DFT results

| formula | case | method | remark | result |
|---|---|---|---|---|
| gas-phase dipolar dissociation Hf(SiH3)4 + e⁻ → Hf(SiH3)3⁺ (rearranged) + SiH3⁻ + e⁻ | - | ωB97M-V//ωB97X-D3(BJ) | not checked against measurements | thermochemical threshold Eth(0 K) 7.76 eV |
| gas-phase reaction HN(CH3)2 + Si(NH2)(OSiH3)3 → NH3 + Si(OSiH3)3(N(CH3)2) | second reactant: a molecular model of an amino group on oxide; surface modeled: silicon oxynitride | transition-state theory with Eckart tunneling on ωB97M-V//ωB97X-D3(BJ) | not checked against measurements; part of the path wasn't followed, so the barrier may be higher | log10(k∞/cm³ molecule⁻¹ s⁻¹) at 100 °C -29.5; log10(k∞/cm³ molecule⁻¹ s⁻¹) at 200 °C -26.9; log10(k∞/cm³ molecule⁻¹ s⁻¹) at 300 °C -25.1; log10(k∞/cm³ molecule⁻¹ s⁻¹) at 400 °C -23.8 |